Computed values

- VAu4 [I4/mmm]: rSCAN density of states within about 0.2 eV of the Fermi level 0.626 states/eV per atom
- TiWAl [P63/mmc]: HSE density of states within about 0.2 eV of the Fermi level 0.374 states/eV per atom